DFT results

Within RPBE//r²SCAN+rVV10, the reaction O-H* + SiH3(NMe2) → O-SiH3* + HNMe2 (first ligand exchange) on OH-terminated amorphous SiO2 (4.1 OH/nm²) (1.45 nm² cell) (remark: r2SCAN+rVV10 missed its lab check on barriers; a lower path may exist; one patch of a glass that a learned potential made) is found to have a forward activation energy, maximum minimum-to-transition-state rise of 0.34 eV, a TS energy vs. separated reactants of 0.13 eV and a reverse barrier (largest rise from a minimum to a saddle) of 0.54 eV.